Computed values

When ReSTe [F-43m] is calculated with LDA (remark: doubtful: it includes the strain energy of another functional's geometry), the formation energy is -0.46 eV/atom.
When the (11-20) surface of Zn4SSe3 [R3m] (film 5.9 angstroms in thickness) is calculated with r2SCAN, the computed Eg is 2.45 eV.
We ran PBE+D2 on the (311) surface of fcc Pd (film 10.5 angstroms in thickness) (remark: doubtful: it includes the strain energy of another functional's geometry) and found that its surface energy is 2.43 J/m2. In the lab, Pd (fcc, Fm-3m) shows a mean surface energy of 2.1 J/m².
When a H(i)^0 center in GeC2Si5 [Amm2] (32 atoms per supercell, pure elements as reference) is calculated with optB86b-vdW (remark: doubtful: it includes the strain energy of another functional's geometry), the formation enthalpy is 1.07 eV.
When the (11-20) surface of MgSnSSe [R3m] (film 5.9 angstroms in thickness) is calculated with LDA, the electron affinity (EA) is 3.52 eV.
We ran LDA on the (010) surface of In3Al2GaP3As3 [Cm] (film 18.4 angstroms in thickness) and found that its electron affinity (EA) is 4.27 eV.
We ran PET-OMat-S (machine-learned potential) on intermetallic Co2NiCu2 [P3m1] and found that its Hill shear modulus is 69.17 GPa, its Young's modulus E in the Hill approximation is 182.4 GPa, its C11 is 278.9 GPa, its C12 is 133.3 GPa, its C13 is 95.64 GPa and its C33 is 302.5 GPa.
When the yttrium scandium nitride YSc5N6 [C2/m] is calculated with MACE-MPA-0 (machine-learned potential), the Hill shear modulus is 149.9 GPa, the Young's modulus E in the Hill approximation is 351.5 GPa, the Poisson's ratio (Voigt–Reuss–Hill average) is 0.172, the vL (polycrystal) is 9.122 km s⁻¹, the vt (polycrystal) is 5.742 km s⁻¹ and the θD from the mean sound velocity is 819.6 K.
When a V(In)^0 center in indium gallium aluminum antimonide InGaAl2Sb4 [P3m1] (32 atoms per supercell, pure elements as reference) is calculated with PBEsol (remark: doubtful), the formation enthalpy is 1.67 eV.
We ran LDA on a V(Bi)^0 center in a sheet of BiSbSe3 (simulation box of 35 atoms) (remark: doubtful) and found that its work function φ is 5.61 eV.
We ran PBE+rVV10L on the (001) surface of Hf2ZrCN2 [I4/mmm] (film 20.8 angstroms in thickness) and found that its work function φ is 2.59 eV.
We ran PBE on the (11-20) surface of WC-type MoN [P-6m2] (film 8.6 angstroms in thickness) and found that its electronic DOS in a window of about ±0.2 eV centered on the Fermi energy is 0.630 states/eV per atom.
We ran MACE-MPA-0 (machine-learned potential) on a V(Sc)^0 center in scandium indium oxide ScInO3 [R32] (40 atoms per supercell, pure elements as reference) and found that its formation enthalpy is 12.35 eV.
We ran MACE-MPA-0 (machine-learned potential) on the (11-20) surface of zirconium niobium carbide ZrNbC2 [R-3m] (film 6.4 angstroms in thickness) and found that its surface energy is 2.82 J/m2.
When a V(Zn)^0 center in magnesium zinc oxide Mg3ZnO4 [Cmmm] (simulation box of 32 atoms) is calculated with r2SCAN, the net spin magnetization integrated over the cell is 2 μB and the largest on-site spin moment is 0.217 μB.
We ran PW91 on La3Se2S [Immm] (remark: doubtful: it includes the strain energy of another functional's geometry) and found that its energy relative to the composition-weighted average of LaS and LaSe in their Fm-3m forms is 6.838 meV/atom.
When the (11-20) surface of Na6SiTe [P-6m2] (film 13.3 angstroms in thickness) is calculated with PBE, the average nearest-neighbor distance ⟨dNN⟩ is 3.008 angstrom, the distance between the top and bottom atomic planes of the slab is 12.53 angstrom and the minimum distance between any two atoms is 2.911 angstrom.
We ran r2SCAN on the (010) surface of Hf3SiO8 [Cmmm] (9.9 Å film) and found that its electron affinity (EA) is 4.75 eV.
We ran optB88-vdW on rocksalt ZrN (remark: doubtful: it includes the strain energy of another functional's geometry) and found that its formation energy is -1.99 eV/atom. As measured, it has a formation enthalpy of -87 kcal/mol (298 K).
We ran r2SCAN on a Zn(Ag) center (site 1 of 2) in orthorhombic Ag3Sn (1 out of 24) (remark: doubtful: it includes the strain energy of another functional's geometry) and found that its substitution energy is 0.26 eV.
We ran PBE on a thin (001)-oriented layer of niobium carbide NbC (around 9 angstroms thick, outermost niobium swapped out for chromium) and found that its net magnetic moment μ is 0.48 μ_B/atom.
When a free-standing 2D crystal of NbSSe [R3m] (1L) is calculated with LDA (remark: doubtful), the work function φ is 6.04 eV.
When the iridium palladium nickel silicide Ir2PdNiSi4 [Pm] is calculated with r2SCAN, the computed Eg is 0.00 eV.
When a free-standing 2D crystal of palladium niobium sulfide PdNb2S6 [C2/m] (1L) is calculated with r2SCAN, the work function φ is 5.67 eV.